Compound & Space group & Theory & Result \\
\hline
Ta-Au compound TaAu$_3$ & P$\bar{6}$m2 & DFT (PBEsol) & unit cell dimension a 2.916 angstrom; lattice parameter c 9.317 angstrom; density 18.68 g/cm^3; ⟨d$_{NN}$⟩ 2.848 angstrom \\
HgGaSbTe & R3m & r2SCAN50 & calculated minimum vertical band gap 2.533 eV \\